Calculated properties

alpha-Al2O3 in R-3c, La on Al's site next to a vacancy of O, net spin 0 μB at charge 0 and 1 μB at charge -1 / DFT-r2SCAN (remark: such values missed their lab check) / relaxation energy (charge 0, from the geometry of charge -1): 1.23 eV / Huang Rhys factor (charge 0, from the geometry of charge -1): 25 / effective phonon energy (charge 0, along the 0/-1 configuration coordinate): 39 meV / relaxation energy (charge -1, from the geometry of charge 0): 1.24 eV / Huang Rhys factor (charge -1, from the geometry of charge 0): 25 / effective phonon energy (charge -1, along the 0/-1 configuration coordinate): 40 meV